Computed values

Formula; System; Method; Remark; Length of the new Si-S bond in the product [Å]
zinc-blende ZnS(110), with one H2S for each top Zn, a third of them split into SH and H; "reaction S-H* + Si2Cl6 → S-Si(SiCl3)Cl2* + HCl (first ligand exchange; SiCl3 = trichlorosilyl), A = 1.22 nm² per surface cell"; r2SCAN+rVV10; the reference surface relaxed to a lower form; 2.07